Simulation summary

GaTi6N3 (P2_1/m)
functional: r2SCAN
bulk modulus K: 177 GPa

CuSn2Sb3 (Cc), (110) surface
functional: the study of adsorption in HSE06+D4 (starting from r2SCAN's structures)
ΔE_ads of N (HSE06-D4): 1.25 eV